| Formula | System | Functional | Remark | Thermochemical threshold Eth(0 K) [eV] |
|---|---|---|---|---|
| dissociative electron attachment to gas-phase AlCl2(OH2) yielding Cl⁻ and AlCl(OH2) | - | B2GP-PLYP-D3(BJ)//ωB97X-D3(BJ) | not checked against measurements | -0.02 |
| reaction Sc(NH2)3(g) + e⁻ → Sc(NH2)2⁺(g) + NH2(g) + 2e⁻ | - | r²SCAN-D4//ωB97X-D3(BJ) | not checked against measurements | 9.85 |
| gas-phase electron–SiH3(NiPr2) collision process yielding the SiH2(NiPr2)⁺ fragment ion, a neutral H atom and 2 free electrons | - | r²SCAN-D4//ωB97X-D3(BJ) | not checked against measurements | 9.67 |
| dissociative electron attachment to gas-phase BClI2 yielding I⁻ and BClI | - | r²SCAN-D4//ωB97X-D3(BJ) | not checked against measurements | 0.23 |
| production of OH⁻ plus GeF2(OH) by dissociative attachment of a free electron to vapor-phase GeF2(OH)2 | - | CCSD(T)//ωB97X-D3(BJ) | not checked against measurements | 2.81 |
| gas-phase dissociative electron attachment e⁻ + Si(iPr)Cl2 → SiCl2⁻ + iPr | - | ωB97M-V//ωB97X-D3(BJ) | not checked against measurements | 0.53 |
| the gas-phase dissociative ionization e⁻ + SiF3Br → SiF3⁺ + Br + 2 e⁻ | - | r²SCAN-D4//ωB97X-D3(BJ) | not checked against measurements | 13.42 |
| the gas-phase dissociative ionization e⁻ + GaCl2(PH3) → GaCl2 + PH3⁺ + 2 e⁻ | - | CCSD(T)//ωB97X-D3(BJ) | not checked against measurements | 10.25 |
| gas-phase dissociative electron attachment e⁻ + MoCpBr2 → MoCpBr⁻ + Br | - | B2GP-PLYP-D3(BJ)//ωB97X-D3(BJ) | not checked against measurements | 2.24 |
| gas-phase dissociative electron attachment e⁻ + WF5(NHMe) → WF4(NHMe) + F⁻ | - | PBE0-D3(BJ)//ωB97X-D3(BJ) | not checked against measurements | 1.12 |
| gas-phase dissociative electron attachment e⁻ + SnMe2(NH2) → SnMe2⁻ + NH2 | - | ωB97M-V//ωB97X-D3(BJ) | not checked against measurements | 1.39 |
| gas-phase dissociative ionization e⁻ + Zr(NMe2)3 → Zr(NMe2)2⁺ + NMe2 + 2 e⁻ | - | r²SCAN-D4//ωB97X-D3(BJ) | not checked against measurements | 9.14 |
| dissociative electron attachment to gas-phase RuI2(CO)3 yielding RuI(CO)3⁻ + I | - | ωB97M-V//ωB97X-D3(BJ) | not checked against measurements | -0.79 |
| ionizing electron–SiH3(SH) collision producing SiH3 + SH⁺ + 2e in the gas phase | - | CCSD(T)//ωB97X-D3(BJ) | not checked against measurements | 14.04 |
| the gas-phase dissociative ionization e⁻ + CuCp(C2Me2) → CuCp + MeC≡CMe⁺ + 2 e⁻ | C2Me2: 2-butyne | PBE0-D3(BJ)//ωB97X-D3(BJ) | not checked against measurements | 10.87 |
| electron-induced heterolytic dissociation BBr3(CO) → BBr3⁻ + CO⁺ in the gas phase | - | r²SCAN-D4//ωB97X-D3(BJ) | not checked against measurements | 13.06 |